Computed values

r2SCAN+rVV10 run on bare NiSi(010), in the setting Pnma, whose b is the shortest axis, surface Si atom (bonded to 4 Ni and Si, and to Br of the adsorbate; 0.1 Å above the adsorbate-free surface's top heavy atom) beside adsorbed atomic Br, coverage 0.89 per nm² (remark: the thin slab distorts; the surface is metastable, as it has a lower form) finished: shortest bond length Si-Ni = 2.26 Å, longest bond length Si-Ni = 2.43 Å, bond length Si-Si = 2.48 Å, bond length Si-Br (to the adsorbate) = 2.27 Å